First-principles data

Compound	Symmetry	System	Method	Directionally averaged κL at 300 K from the r2SCAN phonon BTE with one element's mass altered [W/mK]	Largest principal value of the r2SCAN BTE lattice thermal conductivity tensor at 300 K with the mass of one element artificially altered [W/mK]	Lattice thermal conductivity along the least conductive direction at 300 K (BTE, r2SCAN, one element's atomic mass modified) [W/mK]	r2SCAN-BTE phonon thermal conductivity anisotropy factor (highest/lowest direction) at 300 K after changing the atomic mass of one element	Isotopically pure average lattice thermal conductivity at 300 K (r2SCAN, BTE, one element's mass changed) [W/mK]	Average phonon linewidth-to-frequency ratio at 300 K from the r2SCAN Boltzmann transport equation with the mass of one element modified [%]
ZnBeO2	Pna21	temperature: 300, mass of: Be, mass: 65.4	Boltzmann equation in r2SCAN, with Be's mass set to 65.4	25.41	27.68	22.19	1.25	26.27	1.20
NiAs-type MgSe	P6₃/mmc, No. 194	temperature: 300, mass of: Se, mass: 300.0	Boltzmann equation in r2SCAN+rVV10, with Se's mass set to 300	4.75	5.61	4.32	1.30	5.13	3.59
Nd₂GeO₅	P2₁/c, No. 14	temperature: 300, mass of: Ge, mass: 28.1	Boltzmann equation in r2SCAN, with Ge's mass set to 28.1	1.55	1.66	1.40	1.19	1.56	3.65
Ag2Ga2Se3S	C2	temperature: 300, mass of: S, mass: 79.0	Boltzmann equation in r2SCAN, with S's mass set to 79	0.57	0.62	0.48	1.29	0.57	5.29
ilmenite NaNbO₃	-	temperature: 300, mass of: Na, mass: 6.9	Boltzmann equation in r2SCAN, with Na's mass set to 6.9	6.05	7.45	3.25	2.29	6.05	2.64
CaAl₂O₄	P2₁/m, No. 11	temperature: 300, mass of: Al, mass: 12.0	Boltzmann equation in r2SCAN, with Al's mass set to 12	17.49	21.05	13.09	1.61	17.70	1.06
ZnCo2S4	Fd-3m	temperature: 300, mass of: Co, mass: 27.0	Boltzmann equation in r2SCAN, with Co's mass set to 27	21.56	21.56	21.56	1.00	22.23	0.62
RbZnAuS₂	Cccm, No. 66	temperature: 300, mass of: Rb, mass: 55.0	Boltzmann equation in r2SCAN, with Rb's mass set to 55	0.89	1.18	0.38	3.10	0.90	3.60